## Ni₃PtCo₂(0001) surface (space group R-3m), thickness t = 18.5 Å
hybrid DFT (HSE06) results
remark: doubtful: it includes the strain energy of another functional's geometry
γ_surf: 0.8 J/m^2

## BeNaP(11-20) surface (space group P6₃/mmc), thickness t = 5.5 Å
SOGGA results
E_vac − E_VBM: 4.6 eV

## InRh₃Mg₃ (space group R-3m), neutral Rh antisite on the Mg site (RhMg), 28-atom simulation cell, with respect to the elemental phases
PET-OMAD-S (machine-learned potential) results
formation energy: 2.1 eV

## InGa3PAs3 (space group R3m), (11-20) surface, 4.0 Å film
AM05 results
remark: doubtful: it includes the strain energy of another functional's geometry
γ_surf: 0.5 J/m^2